Simulation summary

| compound | space group | theory | result | measured |
|---|---|---|---|---|
| rhombohedral BiO3Zn | R3 | r²SCAN | density 8.44 g/cm³; energy above competing phases 116 meV/atom; cohesive energy 3.65 eV/atom | - |
| orthorhombic Ni2YZr | Amm2 | r²SCAN | density 6.83 g/cm³; energy above competing phases 52 meV/atom; cohesive energy 5.13 eV/atom; states at Fermi level 0.74 per eV per atom | - |
| tetragonal AgMg4Zn | I422 | r²SCAN | density 3.76 g/cm³; energy above competing phases 22 meV/atom; cohesive energy 1.97 eV/atom; states at Fermi level 0.31 per eV per atom | - |
| orthorhombic BiScSe3 | Pnma | r²SCAN+rVV10 | density 6.15 g/cm³; energy above competing phases 17 meV/atom; cohesive energy 4.16 eV/atom | - |
| GdZn3N3 | P63/mmc | r²SCAN | density 7.49 g/cm³; energy above competing phases -42 meV/atom; cohesive energy 3.83 eV/atom | - |
| AlGeTe3 | P-31m | r²SCAN+D4 | density 5.32 g/cm³; energy above competing phases -1 meV/atom | - |
| Ni5Al2Ge | Cmmm | r²SCAN | density 7.64 g/cm³; energy above competing phases 8 meV/atom; cohesive energy 4.73 eV/atom; states at Fermi level 0.66 per eV per atom | - |
| orthorhombic BaDy2O4 | Pnma | r²SCAN0 | density 8.13 g/cm³; energy above competing phases -28 meV/atom | - |
| monoclinic Ag2GeMgO4 | Pc | r²SCAN | density 5.67 g/cm³; energy above competing phases 41 meV/atom; cohesive energy 4.30 eV/atom | - |
| hexagonal ordered Hf0.5Zr0.5Pt3 | P63/mmc | r²SCAN | density 18.47 g/cm³; energy above competing phases -2 meV/atom; cohesive energy 6.90 eV/atom; states at Fermi level 0.10 per eV per atom | - |
| AgVTeO6 | P-31c | r²SCAN+U | density 5.60 g/cm³; energy above competing phases 33 meV/atom | - |
| Mg2ZnP2 | P3m1 | r²SCAN | density 3.19 g/cm³; energy above competing phases 15 meV/atom; cohesive energy 2.97 eV/atom | - |
| CaCl2-type platinum(IV) oxide | - | r²SCAN | density 11.73 g/cm³; energy above competing phases -171 meV/atom; cohesive energy 4.41 eV/atom | PtO2 (phase not stated): density 10200 kg/m³, or 10.2 g/cm³ (298 K) |
| beta-NaSn | - | r²SCAN | density 3.96 g/cm³; energy above competing phases 8 meV/atom; cohesive energy 2.43 eV/atom | - |
| Lu2UO6 | P2/c | r²SCAN | density 10.46 g/cm³; energy above competing phases 8 meV/atom; cohesive energy 7.15 eV/atom | - |
| As2S5 | Fdd2 | r²SCAN+rVV10 | density 2.68 g/cm³; energy above competing phases 65 meV/atom; cohesive energy 3.11 eV/atom | - |